Simulation summary

| Compound | Space group | System | Theory | Remark | Result |
|---|---|---|---|---|---|
| tetragonal Ag12CuIn3 | P4/mmm, #123 | - | SevenNet-l3i5 (machine-learned potential) | - | formation energy 0.0 eV/atom |
| monoclinic ZnV2O2F8 | C2/m, #12 | at 1 gigapascals | r2SCANh | - | theoretical smallest direct gap 4.605 eV |
| Ca2CuWO6 | C2/m | - | HSE06 | - | theoretical band gap 3.1 eV |
| rhombohedral Al7N5P2 | R3m, #160 | - | r2SCAN | - | density of states within about 0.4 eV of the Fermi level 0.089 states/eV per atom |
| triclinic Li2HSbS4 | P1, #1 | - | HSE06 | doubtful | electron effective mass 0.88 m_e |
| tetragonal LiHg2TlS4 | I-42m, #121 | - | r2SCAN | - | formation energy -0.5 eV/atom |
| stannite Ag2ZnSiSe4 | - | -1.5% (001) biaxial strain | SevenNet-l3i5 (machine-learned potential) | - | energy relative to the unstrained cell 1.898 meV/atom; mean in-plane stress, positive in tension -0.813 GPa |
| cubic BaCu3O4 | Pm-3n, #223 | - | PBEsol | doubtful: two programs disagree under PBEsol | formation energy -1.0 eV/atom |